{"formula": "amorphous Ga-Sn-Zn oxide (Ga:Sn:Zn = 1:2:4)", "xc": "DFT (r2SCAN)", "remark": "a learned potential made the glass; not checked against measurements", "share of Sn atoms with coordination number 4 [%]": 2, "share of Sn atoms with coordination number 5 [%]": 28, "share of Sn atoms with coordination number 6 [%]": 71}
{"formula": "polar orthorhombic (Pca21) HfO2 with Al on 3.12% of the cation sites and H on 1.56% of the anion sites", "case": "stress-free, one quasi-random Hf31AlO63H cell, uniform polarization reversal with the polar and spacer layers swapping roles", "xc": "r²SCAN+rVV10", "remark": "this method missed its lab check; another path to the same state is lower; real films switch at far lower fields", "intrinsic coercive field from the path's steepest slope (forward) [MV/cm]": 17.0, "intrinsic coercive field from the path's steepest slope (backward) [MV/cm]": 14.4}
{"formula": "the reaction Sc(MeCp)2* + H* → Sc(MeCp)* + MeCpH* on Sc/Si-terminated ScSi(010) (axes c < a < b)", "case": "MeCpH: 1-methylcyclopentadiene", "xc": "RPBE//rev-vdW-DF2", "remark": "the saddle is only one stage's, and another may be higher; DFT didn't follow the whole path", "activation barrier from the separately adsorbed reactants [eV]": 2.30}
{"formula": "a Si dangling bond (backed by three O) with P in place of the Si near the interface of SiO2 on Si0.5Ge0.5(001) strained to Si", "case": "3.2 Å into the amorphous SiO2 from interface 2", "xc": "hybrid DFT (HSE06)", "remark": "one site in one model", "net spin moment (charge state 0) [μB]": 0.00, "length of the P atom's shortest bond, to O (charge state 0) [Å]": 1.616, "intrinsic atomic orbital (IAO) charge of the P atom (charge state 0) [e]": 1.31}
{"formula": "clean m-HfO2(001)", "case": "Si atom (bonded to 4 C) of intact adsorbed SiMe4, 0.95 nm⁻² coverage", "xc": "r²SCAN on r²SCAN+rVV10 geometries", "remark": "the surface is metastable, as it has a lower form", "Bader charge of Si (ground state) [e]": 2.78, "Bader charge of Si (with the core hole, counting its charge) [e]": 1.83, "adsorbate's gain of Bader electrons with the core hole (which overstates the charge transfer)": 0.10}
{"formula": "Si3H8* → SiH3SiHSiH3* + H* on the Ni/Si-terminated NiSi(010) surface (lattice parameters b < a < c)", "xc": "optB88-vdW//rev-vdW-DF2", "remark": "not checked against measurements; an adsorbate has partly split; the surface itself rearranges", "reaction energy (each species adsorbed separately) [eV]": -0.89}
{"formula": "WC", "sg": "P-6m2", "case": "Ge migration by the vacancy mechanism, on C's site, paired with a vacancy of C", "xc": "DFT (r2SCAN)", "Bader charge of Ge (in the lowest state) [e]": -0.52, "magnetic moment of Ge (in the lowest state) [μB]": 0, "relaxation volume (in the lowest state) [Å³]": 10.8, "shortest Ge-W distance (in the lowest state) [Å]": 2.33, "shortest Ge-C distance (in the lowest state) [Å]": 2.85}
{"formula": "single Sc-for-Ta substitution 1.3 Å under the terminating Al plane of Al3Ta(110)", "xc": "RPBE on rescaled rev-vdW-DF2 geometries", "remark": "the same calculation in rev-vdW-DF2 missed its lab check on pure metals", "substitution energy (Sc taken from solid Sc, Ta returned to solid Ta) [eV]": -0.21, "segregation energy (from the like site 4.0 Å deep, negative if this site is favored) [eV]": -0.18}
{"formula": "clean Mo(110) surface", "case": "O atom (bonded to H and Si, and to Mo of the surface) of intact adsorbed SiMe3(OH), 0.89 nm⁻² coverage", "xc": "PBEsol ΔSCF on r²SCAN+rVV10 geometries", "remark": "not checked against measurements", "core-level O 1s binding-energy shift (relative to O bonded to H and Si in gaseous SiMe3(OH), after adding the adsorbate-free surface's work function) [eV]": -0.66}
{"formula": "bond-breaking step CH3OH* → CH2OH* + hydrogen adatom on rhodium (111) with a preadsorbed PF3 density of 3.0 nm⁻²", "case": "surface cell area 1.01 nm²", "xc": "RPBE//rev-vdW-DF2", "activation barrier from the adsorbed reactant [eV]": 0.87, "reverse activation barrier from the separately adsorbed products [eV]": 0.73, "energy of the transition state less that on the clean surface, both relative to the gas [eV]": -0.02}
{"formula": "a-SiOₓ, x = 1.5, with a single Ir interstitial", "case": "charge state -1, E_F at midgap, averaged over the lowest-energy site of each cell", "xc": "DD-PBE0 on r²SCAN geometries", "remark": "not checked against measurements; the glass is a bond-switching model", "solution energy (against a free Ir atom) [eV]": -4.67}
{"formula": "a free-standing (-201) film of 6 cation layers cut from θ (C2/m) Al2O3", "case": "indexed on a 11.8 × 2.9 × 5.6 Å cell, 2×1 cell, with 4 H2O taken up on each face per 41 Å² cell", "xc": "PBEsol on r²SCAN+rVV10 geometries", "remark": "the same calculation in r2SCAN+rVV10 missed its lab check", "surface energy (mean of both faces, relative to the crystal and free H2O at 0 K) [J/m²]": -0.91, "energy change from the bare film (per H2O taken up, negative if favorable) [eV]": -1.408}